Computed values

compound; space group; system; method; remark; result
amorphous phase of InGaZnO4 (270 K/ps quench); -; "In atom (neighbours O at 2.03, 2.06, 2.11 and 2.13 Å; nearest metal Zn at 3.09 Å; 7.7 Å from the defect) at an O vacancy holding one H (charge 0; as H on metal; the missing O was bonded to 1 In and 2 Ga; nearest metals Ga at 1.7 Å, Ga at 1.7 Å, Zn at 2.9 Å, In at 3.4 Å and Zn at 3.5 Å)"; LAK on r²SCAN geometries; "a learned potential made the glass; this form is never the stable one in HSE06"; "local s spin magnetization inside the PAW sphere 0.003 electrons; p-projected spin density integrated over the atomic PAW sphere 0.003 electrons; d spin density integrated over the atom's PAW sphere 0.001 electrons"
the reaction NO* → N* + O* on Si/Ti-terminated Ti5Si3(0001); -; -; harmonic transition-state theory on r²SCAN+rVV10//rev-vdW-DF2; "the same calculation in rev-vdW-DF2 missed its lab check on barriers; run without spin, with rev-vdW-DF2's change with spin added; the program warned about an electronic state; an adsorbed atom has sunk below the surface"; log10 of the reverse rate constant in s⁻¹ at 300 °C, per site at unit coverages -47.3
hydrogen-passivated (2×1) reconstruction of the germanium (001) surface, outside the reaction site; -; reaction Br* + H* → HBr(g) (recombinative desorption) at neighbouring atoms of two dimers in one row (Ge-Br and Sn-H), surface supercell of 2.56 nm²; HSE06-D3(BJ)//r²SCAN+rVV10 with a ωB97M-V cluster correction; not checked against measurements; "reaction energy ΔEr to the isolated products 2.26 eV; ΔE_rxn (adsorbed products, before desorption) 1.83 eV; energy required to desorb the gaseous product 0.43 eV"
gas-phase oxidative addition of H2 to Ru(PF3)4 to form RuH2(PF3)4; -; -; ωB97X-D3(BJ); -; "Hirshfeld atomic charge on ruthenium in reactant 1 -0.05 e; reactive hydrogen–hydrogen bond length in the second reactant 0.76 angstrom; MBO(H–H) for the reacting bond in the second reactant 1.00"
lutetium-doped HfO2, antipolar orthorhombic phase (Pbca), 6.25% of cation sites doped, 1.56% of oxygen sites vacant as compensation; -; -2% biaxial strain relative to the polar phase's (001) plane, lowest-energy orientation for this phase, one Hf30Lu2O63 SQS cell; r²SCAN+rVV10; -; "mean atomic charge of Lu from Bader analysis 2.20 e; mean atomic charge of Hf from Bader analysis 2.73 e; mean atomic charge of O from Bader analysis -1.37 e"
zincblende InP; -; silver atom occupying an indium lattice site (Ag_In), total magnetic moment 2 μB for q = 0 and 1 μB for q = -1; DD-r²SCAN; such values missed their lab check; "E_rel (q = 0, from the q = -1 geometry) 0.10 eV; Huang–Rhys S of the final charge state 0 after a vertical transition at the geometry of charge state -1 7.0; effective vibrational energy ħΩ of the charge 0 state along the 0/-1 configuration coordinate 11 meV; E_rel (q = -1, from the q = 0 geometry) 0.11 eV; Huang–Rhys S of the final charge state -1 after a vertical transition at the geometry of charge state 0 7.6; effective vibrational energy ħΩ of the charge -1 state along the 0/-1 configuration coordinate 12 meV"
anatase TiO2; -; chromium atom occupying a titanium lattice site (Cr_Ti), total magnetic moment 2 μB for q = 0 and 3 μB for q = -1; HSE06 + one-dimensional multiphonon theory; "the carrier changes its orbital on the way; the host also self-traps holes; from an extrapolated curve; other routes probably dominate; such values missed their lab check badly, and real capture can be far faster"; "hole capture cross-section σp at 300 K via direct multiphonon emission, defect charge q = -1 before capture 1.4e-17 cm²; hole capture cross-section σp at 150 K via direct multiphonon emission, defect charge q = -1 before capture 1.7e-17 cm²; hole capture cross-section σp at 450 K via direct multiphonon emission, defect charge q = -1 before capture 1.5e-17 cm²; hole capture coefficient Cp at 300 K by direct multiphonon capture, initial charge state -1 1.3e-10 cm³/s; thermal activation energy of σp near 300 K, hole capture by the defect in charge state -1 0.00 eV"
HfZrO4; Pc; fluorine atom occupying an oxygen lattice site complexed with an yttrium atom occupying a zirconium lattice site (F_O–Y_Zr), ferroelectric orthorhombic phase with alternating (001) planes of Hf and Zr, q = 0, at the O site neighboring 2 Zr at 2.04–2.16 Å and 1 Hf at 2.13 Å; r²SCAN; "such values missed their lab check, which had only other elements; the frozen core may make Hf's shifts 10 to 20% too large"; initial-state shift in Hf 4f core-electron binding energy (ΔCEBE) from its perfect-crystal value, for a single atom 3.0 Å from the defect center 0.15 eV
m-HfO2; -; lanthanum atom occupying a hafnium lattice site complexed with a lutetium atom occupying a hafnium lattice site (La_Hf–Lu_Hf), charge -1, spin 1/2, about C1 symmetry, nucleus: Hf with 7 O at 2.01 to 2.32 Å, 2.07 Å from the atom with the most spin; DD-PBE0 on HSE06 geometries; this charge is never the stable one; net unpaired spin inside the atomic Voronoi polyhedron -0.014 electrons
Co; Fm-3m; N atom adsorption on the (111) surface, ideal (332) stepped surface with 11.3 Å wide terraces and close-packed B steps bearing a triangular microfacet, N at the step every 7.3 Å, bound to 1 terrace Co, 1 Co of the step edge and 2 Co at the bottom of the step; GGA-PBEsol; converged only to about 0.04 eV; WF shift vs. the pristine surface 0.06 eV
reaction Ir(EtCp)(cod)* → Ir(cyclo[CCH2CH2CHCHCH2CH2CH])(EtCp)* + H* on Ir(211) precovered with 7.7 O per nm²; -; 1.82 nm² cell, cod: 1,5-cyclooctadiene; RPBE//rev-vdW-DF2; the barrier may be too high, as the path starts above the reactants' lowest state; forward barrier Ea,fwd, referenced to the adsorbed reactant 2.78 eV
wurtzite GaN; P63mc; B on Ga's site next to interstitial Be, charge 0, C1 but nearly Cs symmetry; RPBE at r²SCAN's lattice; -; "d_min(B–N) at the defect 1.441 angstrom; ⟨d(Be–N)⟩ over 2 N neighbors of the defect Be 1.644 angstrom"
attack of aqueous F⁻, accompanied by NH4⁺, on SiGe (modeled by the GeH2(OH)-SiH3 cluster) with rupture of the Ge–Si bond; -; 1 M pre-complexed etchant, +3 explicit H2O, associative route; LC-ωPBE-D3(BJ)/SMD//B3LYP-D4; "this method missed its lab check; the change with temperature is unreliable; ωB97M-V's barriers for Ge and SiGe are far above those from measured etch rates"; log₁₀(k_TST/s⁻¹) per bond (80 °C, [preassociated etchant] = 1 M) -11.0
α-quartz SiO2(0001), fully dehydroxylated, Si–O–Si bridged; -; "etch step (*O)3SiF + HCl(g) → (*O)2SiClF + *OH (HCl breaking the Si-O back bond; once the site has reacted with 1 HF), in-plane cell area of 1.44 nm²"; HSE06-D3(BJ)//r²SCAN+rVV10; not checked against measurements; "energy change on adsorption of the intact reactant (negative if bound) -0.25 eV; energy change on forming the product from the separated reactants 0.82 eV; reaction energy from separated reactants to product at the most favorable site found 0.16 eV"
H abstraction from adsorbed AlH2(N(CH3)3), giving AlH(N(CH3)3)* + H*, on Pt(111); -; -; optB88-vdW//rev-vdW-DF2; "this method puts whole depositions too far uphill; a pose with a barely broken bond is lower"; reaction energy at infinite separation of the adsorbed species -3.28 eV
InAl7N8; Cm; palladium interstitial defect (Pd_i), ordered phase of the alloy; DD-RSH-CAM; "a lower state may be missing; less sure for a partly filled d or f shell; a charge may not be stable; this method missed its lab check"; "(+4/+3) transition level above the valence band 0.12 eV; (+4/+3) transition level below the conduction band 5.09 eV"
amorphous indium-gallium oxide (1:5 In:Ga); -; "O atom (bonded to 1 In and 2 Ga; 2.52 Å from the defect) at an O vacancy holding one H (charge -1; as H on metal; the missing O was bonded to 1 In and 2 Ga; nearest metals Ga at 1.3 Å, Ga at 1.8 Å, In at 2.4 Å, Ga at 3.1 Å and Ga at 3.6 Å)"; LAK on r²SCAN geometries; "such values missed their lab check; a learned potential made the glass; the structure isn't a minimum in HSE06; it may ionize in a larger cell; metals trap two of the electrons, and in HSE06 such forms are almost never as stable as charge +1"; oxygen-17 quadrupolar coupling C_Q 3.89 MHz
acid dissociation [Au(C3H3O4)(OH)]⁻ ⇌ [Au(C3H2O4)(OH)]²⁻ + H⁺ in aqueous solution; -; ligand, in any protonation state: malonate; LC-ωPBE-D3(BJ)/SMD//B3LYP-D4 with no outer waters and a literature proton hydration energy; "the same calculation in ωB97M-V/SMD missed its lab check; the method's mean absolute error on like measurements is 4.1 log units"; pK_a at 25 °C 10.8
gas-phase ligand-exchange reaction Rh(CH2CHCH2)(CO)2 + GeH4 → RhH(CO)2 + GeH3CH2CHCH2; -; -; ωB97X-D3(BJ); -; "Rh-H distance (new bond, first product) 1.52 angstrom; Mayer bond order of the new Rh-H bond in the first product 0.92; Hirshfeld stockholder charge on the first product's rhodium atom 0.08 e; new Ge–C bond length in the second product 1.96 angstrom; Mayer bond order of the second product's new germanium–carbon bond 0.98; Ge Hirshfeld charge (product 2) 0.28 e"
a shorted capacitor of tetragonal (P4mm) PbTiO3 (001) on SrO-ended SrRuO3(001) and under Pt(001); -; 17 cation planes thick, ending in TiO2, cubic perovskite SrRuO3 and fcc Pt strained to fit the film, abrupt single-domain model, polarized away from the top interface, reached by spontaneous reversal from the opposite polarity; LDA on r²SCAN+rVV10 geometries; "not checked against measurements; carriers spilled into the film in r2SCAN+rVV10, so barriers and fields reflect a pinned band edge, not the interface"; through-thickness electric field in the film (positive along P, negative against it) -2.6 MV/cm
alpha-Al2O3; R-3c; Tc on Al's site, charge 0, spin 1, about C1 symmetry, nucleus: O with 3 Al at 1.82 to 1.96 Å and 1 Tc at 2.04 Å, 2.04 Å from the atom with the most spin; PBEsol on HSE06 geometries; -; "Fermi contact hyperfine coupling a_iso of ¹⁷O -1.23 MHz; ¹⁷O dipolar hyperfine coupling T (A∥ = a_iso + 2T) -3.74 MHz; ¹⁷O quadrupole coupling constant 2.47 MHz; net unpaired spin inside the atomic Voronoi polyhedron 0.052 electrons"
RuCp2 adsorbed on Ru(10-15) precovered with 8.9 O per nm²; -; A = 1.69 nm²; rev-vdW-DF2; "this method missed its lab check on clean surfaces; the layer rearranges into a higher form than its reference, and a lower one may exist; an adsorbate's ring lies on the surface, and has nearly left its metal; the layer has a lower arrangement that the search missed; the search may have missed a lower arrangement of the layer"; adsorption energy, with more negative values meaning stronger binding -2.26 eV
amorphous multicomponent oxide with In, Ga and Zn cations in a mole ratio of 1:3:2; -; "O atom (bonded to 1 In, 1 Ga and 1 Zn; 2.67 Å from the defect) at an O vacancy holding one H (charge -1; as H on metal; the missing O was bonded to 2 Ga and 1 Zn; nearest metals Ga at 1.5 Å, Ga at 1.7 Å, Zn at 2.3 Å, Ga at 3.2 Å and Ga at 3.3 Å)"; HSE06 on r²SCAN geometries; "such values missed their lab check; a learned potential made the glass; metals trap two of the electrons, and in HSE06 such forms are almost never as stable as charge +1"; oxygen-17 quadrupolar coupling C_Q 6.23 MHz
polar orthorhombic (Pca21) Hf0.5Zr0.5O2 with Al on 6.25% of the cation sites and Ta on 6.25% of the cation sites; -; (001) film at 0% biaxial strain, one quasi-random Hf14Zr14Al2Ta2O64 cell, uniform polarization reversal through the tetragonal structure; r²SCAN+rVV10; the tetragonal structure is distorted; "V‡ per cation site 33.19 Å3; calculated bandgap energy (at the transition state) 4.34 eV"
additional nickel atom in the amorphous As2Se3 matrix; -; charge state +1, averaged over the lowest-energy site in each cell; r²SCAN; "a learned potential made the glass; the guest binds to a flaw of the glass in some cells"; "Bader effective charge of Ni, positive for electron loss 0.46 e; net spin moment 1 Bohr magnetons"
hexagonal La2O3; -; copper atom occupying a lanthanum lattice site (Cu_La), total magnetic moment 1 μB for q = -1 and 0 μB for q = -2; DD-r²SCAN; "it has rearranged away from the named sites; such values missed their lab check"; "classical (Franck-Condon) emission energy for radiative electron capture at charge -1 0.75 eV; vertical absorption energy for exciting an electron from the defect at charge -2 to the conduction band 4.60 eV"
(Na, Ga) co-doped layered hexagonal ZnO with 4.17% Na and 4.17% Ga on the cation sites, layers held flat; -; unstressed, disorder represented by a single Zn44Na2Ga2O48 quasirandom cell; r²SCAN; not checked against measurements; "unit-cell parameter a 3.431 angstrom; c-axis lattice constant 4.456 angstrom"
N diffusion along the coincidence interface of Ru(0001) with O-terminated α-quartz SiO2(0001); -; 13:4 lattice match, 13.9° rotation, strains of -0.9% and -0.9% in SiO2; RPBE; "the same calculation in r2SCAN missed its lab check; an idealized interface; some host atoms leave their sites in the lowest form"; "Q = E_f + Em along [2-1-10] (E_f = 0 if no defect must form) 2.04 eV; Q = E_f + Em along [01-10] (E_f = 0 if no defect must form) 2.04 eV; activation energy difference relative to bulk diffusion, along the easiest direction 1.17 eV; Qgb,min − Q_bulk + E_seg -0.66 eV"
a free-standing (100) film of 6 cation layers cut from body-centred tetragonal (P42/mnm) AlN; -; indexed on a 5.3 × 5.3 × 3.1 Å cell, 2×1 cell, with 2 HF taken up on each face per 33 Å² cell; r²SCAN+rVV10; "not checked against measurements; sensitive to the arrangement of H; the k-mesh can miss a band edge"; EA (bulk band edge, mean of both faces) 4.03 eV
Al–CH3CH(CH2)CH3 bond cleavage in Al(CH3CH(CH2)CH3)2F* giving Al(CH3CH(CH2)CH3)F* + CH3CH(CH2)CH3* on the Al termination of NiAl(100); -; -; rev-vdW-DF2; this method puts whole depositions too far uphill; reaction energy at infinite separation of the adsorbed species -0.42 eV
4H-SiC; P63mc; Zn on Si's site, 4H polytype, charge -1, spin 1/2, on the hexagonal site of Si, about Cs symmetry, nucleus: C with 4 Si at 1.88 to 1.90 Å, 6.32 Å from the atom with the most spin, mean of 2 alike; r²SCAN on HSE06 geometries; -; net unpaired spin inside the atomic Voronoi polyhedron 0.025 electrons
amorphous indium-gallium oxide (2:1 In:Ga); -; 24 Ga atoms, melt-quench model no. 3, without defects; LAK on r²SCAN geometries; "such values missed their lab check; a learned potential made the glass"; "average magnitude of the ⁷¹Ga quadrupole coupling constant C_Q over all Ga atoms 18.9 MHz; site-averaged magnitude of the ⁷¹Ga NMR quadrupolar coupling C_Q (12 sites with 4 O in the first coordination shell) 18.3 MHz; site-averaged magnitude of the ⁷¹Ga NMR quadrupolar coupling C_Q (10 sites with 5 O in the first coordination shell) 21.1 MHz"